DFT results

Q: What does DFT-PBEsol give for Ca2Co4B4ON [Cmmm] (+2.4% uniaxial strain along [100], other dimensions held)?
A: The average DOS within approximately ±0.4 eV of the Fermi level is 0.548 states/eV per atom, the strain energy is 6.350 meV/atom and the uniaxial stress σ (positive in tension) is 8.013 GPa.

Q: What does HSE06+D3(BJ) give for Zr3PtSe8 [P-3m1] (P = 3 GPa)?
A: The average DOS within approximately ±0.4 eV of the Fermi level is 0.116 states/eV per atom.

Task: estimate the DFT-HSE06 result for Mn6Bi3SeS2 [C2/m].
Answer: average DOS within approximately ±0.4 eV of the Fermi level 0.191 states/eV per atom, spin polarization near the Fermi level 11.09 %, largest single-site spin moment (m_max) 4.577 μ_B and Mn2BiS–Mn2BiSe mixing energy (R-3m endmembers as reference) 1.848 meV/atom

Task: estimate the WC result for TaTiN2 [P321].
Answer: average DOS within approximately ±0.4 eV of the Fermi level 0.414 states/eV per atom

Q: What does revTPSS give for Ag2CdPbO4 [I-42m]?
A: The average DOS within approximately ±0.4 eV of the Fermi level is 0.445 states/eV per atom.

Task: estimate the LAK result for rocksalt ZrP.
Answer: average DOS within approximately ±0.4 eV of the Fermi level 0.398 states/eV per atom

Task: estimate the DFT-r2SCAN result for Sr4PdPt3As4 [C2].
Answer: average DOS within approximately ±0.4 eV of the Fermi level 0.399 states/eV per atom, highest phonon frequency at q = 0 for the cell used in the calculation 215.5 1/cm and SrPtAs–SrPdAs mixing energy (I41md endmembers as reference) -1.815 meV/atom

Q: What does BLYP give for Fe2Mn5CoAl4 [I4mm]?
A: The average DOS within approximately ±0.4 eV of the Fermi level is 0.971 states/eV per atom, the spin polarization near the Fermi level is -28.10 % and the largest single-site spin moment (m_max) is 2.756 μ_B.